Relaxed structures from a DFT study of interstitial B at the 90° Shockley partial in Ge (Fd-3m)

They can include metastable forms and reference structures, such as a clean host or a free molecule. Learned potentials proposed many of the starting structures, and made any amorphous part.

The defect in the dipole's cell (BGe576, charge -2), relaxed in r2SCAN:
577
Lattice="19.6782 -19.7375 0.0104 21.9969 19.7375 -0.0297 0 0 16.0607" pbc="T T T"
Ge 20.505 -16.858 0.019
Ge 22.785 -16.016 0.014
Ge 15.712 -13.599 0.011
Ge 22.695 -13.558 0.008
Ge 18.033 -12.756 0.012
Ge 24.974 -12.687 0.002
Ge 11.001 -10.322 0.014
Ge 18.013 -10.287 0.008
Ge 20.338 -9.459 0.005
Ge 20.376 -6.996 0.004
Ge 15.729 -6.17 0
Ge 22.701 -6.164 -0.001
Ge 8.617 -6.147 0.005
Ge 36.354 -3.822 0.016
Ge 15.836 -3.698 -0.001
Ge 22.814 -3.705 0.001
Ge 3.838 -2.876 0.018
Ge 18.21 -2.887 -0.001
Ge 25.144 -2.87 -0.006
Ge 18.524 -0.434 0.002
Ge 25.415 -0.417 0.007
Ge 38.338 -0.443 -0.005
Ge 1.161 0.416 0.047
Ge 20.858 0.414 -0.011
Ge 28.13 2.846 0.003
Ge 35.48 2.752 -0.011
Ge 21.146 2.867 -0.005
Ge 14.355 3.016 0.008
Ge 30.541 3.587 0.046
Ge 23.489 3.704 -0.002
Ge 37.786 3.67 -0.014
Ge 16.658 3.759 -0.006
Ge 30.619 6.083 0.023
Ge 16.721 6.195 -0.007
Ge 23.605 6.165 -0.007
Ge 32.975 6.903 -0.003
Ge 19.026 7.001 -0.011
Ge 25.945 6.98 -0.001
Ge 19.051 9.447 -0.009
Ge 25.98 9.448 -0.008
Ge 14.461 10.26 0.005
Ge 21.354 10.279 -0.014
Ge 28.314 10.264 0.001
Ge 14.438 12.694 0.024
Ge 21.323 12.734 -0.013
Ge 28.292 12.741 -0.012
Ge 16.736 13.488 0.003
Ge 23.626 13.564 -0.015
Ge 23.534 16.023 -0.014
Ge 18.916 16.83 -0.007
Ge 3.518 -0.412 0.089
Ge 7.954 0.452 0.067
Ge 13.923 0.638 0.268
Ge 11.604 0.648 1.3
B 32.893 -0.285 1.448
Ge 11.039 3.002 1.834
Ge 12.2 -6.092 1.942
Ge 12.24 -3.586 1.868
Ge 8.718 7.08 1.928
Ge 17.032 -16.863 2.019
Ge 19.329 -16.02 2.023
Ge 19.228 -13.562 2.017
Ge 26.126 -13.519 1.994
Ge 14.502 -12.808 2.022
Ge 21.532 -12.733 2.013
Ge 14.501 -10.311 2.009
Ge 21.504 -10.276 2.008
Ge 28.383 -10.234 1.97
Ge 16.839 -9.472 2.019
Ge 30.697 -9.476 1.984
Ge 9.837 -9.447 2.022
Ge 23.808 -9.436 2.007
Ge 30.693 -7.053 1.986
Ge 16.877 -6.992 2.019
Ge 23.843 -6.984 2.004
Ge 9.847 -6.936 2.007
Ge 19.222 -6.176 2.015
Ge 26.156 -6.163 1.991
Ge 32.965 -6.204 2.042
Ge 5.041 -3.685 2.03
Ge 19.332 -3.709 2.018
Ge 26.264 -3.709 1.99
Ge 35.221 -2.979 2.018
Ge 21.679 -2.878 2.008
Ge 28.588 -2.917 2.007
Ge 7.362 -2.827 2.04
Ge 14.681 -2.822 1.986
Ge 28.917 -0.466 1.953
Ge 34.863 -0.54 1.959
Ge 21.926 -0.42 2.016
Ge 17.492 0.416 2.033
Ge 24.27 0.422 1.994
Ge 39.401 0.417 2.005
Ge 4.267 2.89 2.015
Ge 17.716 2.872 2.005
Ge 24.625 2.871 2.008
Ge 34.185 3.508 2.003
Ge 20.035 3.701 2.005
Ge 27.007 3.677 2.025
Ge 6.511 3.775 1.977
Ge 13.268 3.898 1.988
Ge 34.162 6.032 1.996
Ge 27.107 6.149 2.01
Ge 20.144 6.158 1.997
Ge 13.296 6.304 1.997
Ge 29.472 6.933 2.037
Ge 15.608 7.03 1.999
Ge 22.462 6.995 1.999
Ge 29.501 9.432 2.009
Ge 15.614 9.456 2.003
Ge 22.501 9.456 1.997
Ge 17.911 10.263 2.003
Ge 24.821 10.285 1.997
Ge 17.883 12.701 2.009
Ge 24.8 12.75 1.996
Ge 20.163 13.553 1.997
Ge 27.12 13.584 1.996
Ge 20.071 16.004 1.996
Ge 22.347 16.847 1.994
Ge 22.044 19.311 2.009
Ge 32.939 -3.754 2.072
Ge 15.179 -0.39 2.077
Ge 4.685 0.44 2.094
Ge 31.734 2.733 2.07
Ge 7.096 -0.353 2.196
Ge 31.251 0.283 2.485
Ge 11.747 -0.36 3.602
Ge 11.136 -2.769 3.905
Ge 27.737 0.359 3.932
Ge 9.885 3.86 3.856
Ge 9.872 6.284 3.912
Ge 20.506 -16.852 4.034
Ge 22.787 -16.01 4.031
Ge 15.735 -13.581 4.026
Ge 22.688 -13.559 4.022
Ge 18.052 -12.748 4.027
Ge 24.975 -12.725 4.013
Ge 11.008 -10.314 4.023
Ge 18.026 -10.283 4.022
Ge 24.941 -10.281 4.01
Ge 20.347 -9.459 4.018
Ge 27.234 -9.459 3.988
Ge 13.336 -9.44 4.01
Ge 20.384 -6.997 4.015
Ge 27.241 -7.031 4
Ge 13.354 -6.934 3.983
Ge 29.551 -6.298 3.997
Ge 22.705 -6.163 4.011
Ge 8.686 -6.06 4.026
Ge 15.715 -6.138 4.026
Ge 29.58 -3.893 4.01
Ge 36.349 -3.766 4.032
Ge 15.792 -3.656 4.032
Ge 22.818 -3.706 4.005
Ge 8.678 -3.538 4.017
Ge 3.81 -2.88 4.028
Ge 18.186 -2.872 4.029
Ge 25.144 -2.879 3.995
Ge 3.485 -0.416 4.041
Ge 25.394 -0.423 3.976
Ge 38.286 -0.43 3.994
Ge 1.157 0.425 4.029
Ge 20.841 0.415 4.05
Ge 35.935 0.379 3.956
Ge 28.173 2.804 4.024
Ge 35.513 2.829 4.003
Ge 14.291 2.907 3.972
Ge 21.149 2.868 4.014
Ge 7.621 3.019 4.013
Ge 16.604 3.704 4.006
Ge 23.49 3.708 4.011
Ge 37.825 3.692 4
Ge 16.699 6.156 4.001
Ge 23.61 6.172 4.005
Ge 32.999 6.914 4.01
Ge 19.008 6.975 4.005
Ge 25.95 6.997 4.007
Ge 12.16 7.079 4.001
Ge 19.043 9.425 4.004
Ge 12.156 9.499 4.003
Ge 25.997 9.472 4.002
Ge 14.466 10.266 4.003
Ge 21.342 10.27 4.004
Ge 28.336 10.305 4.005
Ge 14.447 12.695 4.012
Ge 21.315 12.727 4.003
Ge 28.34 12.797 3.998
Ge 16.729 13.527 4.009
Ge 23.615 13.559 4.001
Ge 23.516 16.016 4.001
Ge 18.922 16.845 4.004
Ge 31.802 -2.98 4.146
Ge 18.482 -0.417 4.09
Ge 14.038 0.445 4.057
Ge 30.622 3.555 4.112
Ge 30.645 6.068 4.056
Ge 8.058 0.631 4.298
Ge 31.22 -0.646 4.775
Ge 10.366 0.642 5.337
Ge 28.918 -0.636 5.807
Ge 10.922 2.985 5.863
Ge 8.729 7.051 5.949
Ge 19.323 -16.029 6.046
Ge 19.224 -13.569 6.04
Ge 26.12 -13.508 6.036
Ge 14.555 -12.748 6.036
Ge 21.528 -12.742 6.035
Ge 14.529 -10.27 6.017
Ge 21.494 -10.285 6.03
Ge 28.386 -10.253 5.992
Ge 9.839 -9.45 6.033
Ge 16.862 -9.451 6.028
Ge 23.797 -9.455 6.019
Ge 30.687 -9.456 6.022
Ge 16.896 -6.982 6.022
Ge 23.822 -7.007 6.021
Ge 30.689 -7.036 6.027
Ge 9.847 -6.944 6.029
Ge 32.994 -6.273 6.042
Ge 19.239 -6.17 6.024
Ge 26.126 -6.199 6.01
Ge 12.196 -6.097 6.008
Ge 26.189 -3.762 6.015
Ge 5.024 -3.701 6.022
Ge 19.353 -3.708 6.021
Ge 12.225 -3.594 5.979
Ge 28.492 -3.02 5.997
Ge 21.702 -2.875 6.018
Ge 35.192 -2.926 6.021
Ge 7.327 -2.822 6.014
Ge 34.975 -0.451 5.998
Ge 21.997 -0.422 6.024
Ge 24.337 0.42 6.003
Ge 39.398 0.414 6.01
Ge 4.264 2.9 6.031
Ge 17.696 2.864 6.019
Ge 24.633 2.875 6.01
Ge 13.231 3.747 5.989
Ge 20.024 3.692 6.016
Ge 27.007 3.683 6.005
Ge 34.324 3.665 6.037
Ge 6.515 3.795 6.04
Ge 34.232 6.139 6.018
Ge 13.265 6.194 5.994
Ge 20.139 6.151 6.011
Ge 27.107 6.155 6.009
Ge 15.574 6.988 6.002
Ge 22.457 6.989 6.01
Ge 29.461 6.966 6.025
Ge 15.597 9.427 6.004
Ge 22.498 9.45 6.008
Ge 29.496 9.454 6.011
Ge 17.898 10.247 6.005
Ge 24.817 10.278 6.007
Ge 17.878 12.69 6.003
Ge 24.794 12.742 6.005
Ge 20.158 13.554 6.008
Ge 27.11 13.573 6.002
Ge 20.074 16.01 6.012
Ge 22.353 16.853 6.012
Ge 22.071 19.322 6.018
Ge 17.023 -16.865 6.051
Ge 32.973 -3.855 6.081
Ge 14.636 -2.822 6.066
Ge 6.811 -0.383 6.126
Ge 4.507 0.433 6.075
Ge 17.312 0.421 6.099
Ge 32.001 2.799 6.108
Ge 14.889 -0.352 6.2
Ge 32.695 0.396 6.345
Ge 10.23 -0.391 7.613
Ge 10.857 -2.803 7.912
Ge 27.921 0.355 7.893
Ge 9.886 3.844 7.905
Ge 22.691 -13.56 8.044
Ge 24.97 -12.691 8.036
Ge 11.009 -10.304 8.045
Ge 18.021 -10.277 8.043
Ge 24.948 -10.248 8.03
Ge 13.346 -9.462 8.028
Ge 20.343 -9.454 8.039
Ge 27.25 -9.428 8.001
Ge 13.381 -6.973 8.001
Ge 20.38 -6.99 8.038
Ge 27.276 -6.988 8.016
Ge 15.735 -6.163 8.033
Ge 22.705 -6.162 8.032
Ge 29.585 -6.19 8.033
Ge 8.617 -6.145 8.035
Ge 36.345 -3.798 8.003
Ge 8.534 -3.668 8.024
Ge 15.841 -3.693 8.032
Ge 22.815 -3.7 8.033
Ge 29.633 -3.747 8.032
Ge 3.839 -2.875 8.049
Ge 18.216 -2.882 8.031
Ge 25.146 -2.87 8.023
Ge 18.534 -0.43 8.035
Ge 25.508 -0.423 7.966
Ge 38.343 -0.44 8.033
Ge 20.873 0.412 8.019
Ge 36.025 0.357 8.037
Ge 28.198 2.824 7.977
Ge 7.67 2.919 8.022
Ge 21.148 2.867 8.021
Ge 14.353 3.016 8.038
Ge 30.609 3.607 8.024
Ge 23.49 3.702 8.015
Ge 37.821 3.689 8.044
Ge 16.655 3.76 8.021
Ge 30.64 6.102 8.013
Ge 16.719 6.195 8.014
Ge 23.604 6.164 8.016
Ge 9.863 6.267 7.958
Ge 32.996 6.929 8.022
Ge 12.16 7.044 7.999
Ge 19.024 7 8.016
Ge 25.942 6.983 8.013
Ge 19.052 9.445 8.013
Ge 12.158 9.467 8.006
Ge 25.98 9.451 8.014
Ge 14.47 10.232 8.016
Ge 21.352 10.281 8.015
Ge 28.31 10.276 8.017
Ge 14.456 12.654 8.027
Ge 21.323 12.737 8.015
Ge 28.29 12.75 8.012
Ge 16.733 13.503 8.002
Ge 23.625 13.567 8.015
Ge 23.535 16.026 8.018
Ge 18.914 16.832 8.017
Ge 20.499 -16.858 8.06
Ge 22.781 -16.018 8.051
Ge 15.729 -13.58 8.053
Ge 18.047 -12.746 8.051
Ge 31.952 -3.009 8.12
Ge 3.51 -0.411 8.125
Ge 1.149 0.416 8.094
Ge 7.953 0.452 8.1
Ge 35.518 2.802 8.053
Ge 13.921 0.637 8.3
Ge 32.492 -0.645 8.538
Ge 11.603 0.647 9.331
Ge 34.714 -0.661 9.849
Ge 12.241 -3.583 9.899
Ge 11.038 2.999 9.864
Ge 26.123 -13.524 10.028
Ge 21.527 -12.737 10.05
Ge 14.499 -10.316 10.044
Ge 21.502 -10.279 10.044
Ge 28.376 -10.243 10.006
Ge 30.684 -9.483 10.025
Ge 23.806 -9.436 10.041
Ge 30.684 -7.061 10.034
Ge 23.843 -6.983 10.038
Ge 9.848 -6.934 10.039
Ge 19.224 -6.174 10.048
Ge 26.155 -6.157 10.026
Ge 12.2 -6.089 9.975
Ge 26.257 -3.704 10.029
Ge 35.226 -3.047 10.026
Ge 21.687 -2.875 10.041
Ge 28.572 -2.897 10.046
Ge 14.682 -2.82 10.018
Ge 21.978 -0.42 10.029
Ge 28.828 -0.445 10.006
Ge 24.351 0.413 9.987
Ge 4.265 2.886 10.049
Ge 17.717 2.879 10.034
Ge 24.64 2.868 10.011
Ge 34.147 3.501 10.04
Ge 20.038 3.703 10.032
Ge 27.019 3.668 9.995
Ge 6.508 3.771 10.01
Ge 13.267 3.895 10.019
Ge 34.149 6.027 10.027
Ge 27.112 6.145 10.009
Ge 20.144 6.16 10.026
Ge 13.297 6.3 10.027
Ge 15.611 7.018 10.024
Ge 22.463 6.993 10.026
Ge 29.465 6.961 10.022
Ge 8.713 7.072 9.962
Ge 15.621 9.439 10.022
Ge 22.5 9.455 10.025
Ge 29.496 9.45 10.018
Ge 17.912 10.263 10.02
Ge 24.821 10.281 10.024
Ge 17.882 12.701 10.015
Ge 24.799 12.748 10.025
Ge 20.162 13.553 10.023
Ge 27.119 13.581 10.027
Ge 20.07 16.003 10.023
Ge 22.345 16.846 10.023
Ge 17.023 -16.885 10.078
Ge 19.319 -16.029 10.07
Ge 19.222 -13.571 10.058
Ge 14.492 -12.817 10.059
Ge 16.836 -9.475 10.053
Ge 9.837 -9.443 10.053
Ge 16.878 -6.992 10.052
Ge 32.993 -6.341 10.062
Ge 32.987 -3.943 10.107
Ge 5.039 -3.688 10.062
Ge 19.337 -3.706 10.051
Ge 7.361 -2.828 10.071
Ge 15.183 -0.388 10.107
Ge 4.681 0.436 10.128
Ge 17.497 0.421 10.062
Ge 39.352 0.39 10.08
Ge 31.676 2.765 10.076
Ge 22.013 19.306 10.052
Ge 7.093 -0.355 10.227
Ge 31.126 0.347 10.219
Ge 11.749 -0.361 11.633
Ge 11.135 -2.769 11.936
Ge 9.885 3.854 11.887
Ge 9.871 6.277 11.943
Ge 24.98 -12.714 12.045
Ge 24.953 -10.264 12.042
Ge 13.329 -9.447 12.042
Ge 27.246 -9.43 12.021
Ge 20.38 -7.005 12.048
Ge 27.273 -6.99 12.033
Ge 13.352 -6.939 12.015
Ge 22.703 -6.162 12.045
Ge 29.578 -6.203 12.036
Ge 29.664 -3.765 12.041
Ge 36.388 -3.815 12.03
Ge 22.822 -3.703 12.043
Ge 8.677 -3.54 12.048
Ge 25.149 -2.866 12.035
Ge 25.403 -0.41 12.027
Ge 38.142 -0.445 12.047
Ge 35.633 0.233 12.021
Ge 27.733 0.418 12.008
Ge 35.398 2.729 12.049
Ge 14.294 2.907 12.002
Ge 21.159 2.867 12.037
Ge 28.129 2.862 12.035
Ge 7.622 3.014 12.043
Ge 37.742 3.616 12.043
Ge 16.606 3.709 12.039
Ge 23.504 3.699 12.028
Ge 30.607 6.135 12.049
Ge 16.7 6.161 12.036
Ge 23.616 6.166 12.029
Ge 32.979 6.904 12.039
Ge 19.009 6.981 12.034
Ge 25.959 6.984 12.025
Ge 12.159 7.069 12.032
Ge 19.039 9.432 12.032
Ge 12.156 9.485 12.033
Ge 25.999 9.462 12.026
Ge 14.479 10.212 12.036
Ge 21.342 10.269 12.034
Ge 28.337 10.295 12.035
Ge 14.473 12.621 12.042
Ge 21.311 12.725 12.032
Ge 28.339 12.789 12.028
Ge 16.74 13.49 12.028
Ge 23.613 13.554 12.032
Ge 23.51 16.011 12.031
Ge 18.935 16.853 12.03
Ge 20.511 -16.857 12.07
Ge 22.789 -16.008 12.065
Ge 15.693 -13.641 12.063
Ge 22.692 -13.555 12.055
Ge 18.018 -12.78 12.063
Ge 11.003 -10.321 12.057
Ge 18.01 -10.307 12.055
Ge 20.335 -9.47 12.051
Ge 8.684 -6.062 12.057
Ge 15.713 -6.141 12.057
Ge 15.793 -3.657 12.062
Ge 3.805 -2.886 12.06
Ge 18.187 -2.87 12.059
Ge 31.941 -2.939 12.072
Ge 32.429 -0.514 12.071
Ge 3.478 -0.423 12.072
Ge 18.499 -0.416 12.112
Ge 1.147 0.417 12.061
Ge 14.04 0.445 12.085
Ge 20.869 0.412 12.065
Ge 30.526 3.666 12.067
Ge 8.061 0.627 12.328
Ge 10.368 0.64 13.367
Ge 31.132 0.341 13.937
Ge 10.924 2.983 13.893
Ge 14.495 -10.325 14.045
Ge 28.383 -10.259 14.018
Ge 30.679 -9.466 14.044
Ge 23.806 -9.438 14.048
Ge 30.682 -7.049 14.042
Ge 32.995 -6.342 14.047
Ge 26.152 -6.15 14.039
Ge 12.193 -6.1 14.038
Ge 33.012 -3.948 14.021
Ge 26.252 -3.698 14.044
Ge 12.224 -3.596 14.009
Ge 35.253 -3.07 14.048
Ge 28.569 -2.895 14.033
Ge 7.325 -2.825 14.045
Ge 28.812 -0.442 14.018
Ge 24.324 0.422 14.05
Ge 39.369 0.385 14.016
Ge 17.702 2.867 14.049
Ge 24.622 2.877 14.049
Ge 13.233 3.744 14.02
Ge 20.032 3.693 14.043
Ge 13.268 6.189 14.025
Ge 20.142 6.154 14.041
Ge 27.1 6.162 14.047
Ge 8.728 7.047 13.977
Ge 15.576 6.987 14.046
Ge 22.464 6.983 14.039
Ge 22.5 9.445 14.038
Ge 17.899 10.246 14.043
Ge 24.821 10.268 14.037
Ge 17.875 12.689 14.044
Ge 24.794 12.734 14.035
Ge 20.157 13.549 14.042
Ge 27.111 13.563 14.035
Ge 20.067 16.003 14.041
Ge 22.347 16.847 14.044
Ge 22.055 19.314 14.047
Ge 17.009 -16.893 14.072
Ge 19.31 -16.038 14.072
Ge 19.219 -13.577 14.068
Ge 26.12 -13.51 14.064
Ge 14.483 -12.825 14.063
Ge 21.525 -12.74 14.063
Ge 21.5 -10.28 14.059
Ge 9.834 -9.456 14.066
Ge 16.834 -9.484 14.058
Ge 16.881 -7.005 14.052
Ge 23.842 -6.983 14.05
Ge 9.845 -6.948 14.06
Ge 19.226 -6.183 14.053
Ge 5.023 -3.709 14.054
Ge 19.346 -3.717 14.051
Ge 21.695 -2.879 14.051
Ge 14.635 -2.822 14.095
Ge 21.99 -0.424 14.06
Ge 4.51 0.431 14.1
Ge 17.319 0.423 14.121
Ge 31.663 2.761 14.067
Ge 4.269 2.897 14.059
Ge 34.136 3.488 14.062
Ge 26.987 3.695 14.051
Ge 6.518 3.793 14.069
Ge 34.14 6.016 14.051
Ge 29.456 6.959 14.07
Ge 15.598 9.426 14.058
Ge 29.492 9.446 14.052
Ge 34.746 -0.691 14.175
Ge 6.812 -0.386 14.154
Ge 14.894 -0.352 14.226
Ge 32.605 -0.645 15.549
Ge 10.231 -0.391 15.643
Ge 10.856 -2.804 15.942
Ge 9.889 3.845 15.934
Ge 27.254 -9.421 16.025
Ge 13.376 -6.983 16.028
Ge 27.283 -6.979 16.038
Ge 29.593 -6.183 16.046
Ge 29.656 -3.737 16.04
Ge 31.976 -3.004 16.012
Ge 36.007 0.315 16.029
Ge 27.769 0.399 16.042
Ge 9.865 6.268 15.986
Ge 12.163 7.044 16.026
Ge 12.16 9.466 16.028
Ge 24.953 -10.243 16.057
Ge 13.336 -9.475 16.054
Ge 8.534 -3.669 16.054
Ge 7.672 2.92 16.051
